1. AlB2-type titanium diboride, neutral B vacancy defect, 24-atom cell, B-rich: LDA (remark: doubtful: it includes the strain energy of another functional's geometry) defect formation energy 3.97 eV
2. tetragonal Li2FeNiO4 (I-4m2), neutral Ni on the Fe site, 32-atom cell, from the pure elements: PBEsol defect formation energy 1.00 eV
3. ScRuP (P-62m), neutral Ru vacancy, 27-atom cell, from the pure elements: PBE defect formation energy 1.25 eV
4. monoclinic SnGe2Sb6S3Te9 (Cm), neutral Te vacancy defect (site 6 of 6), 42-atom cell, from the pure elements: rVV10 defect formation energy 1.69 eV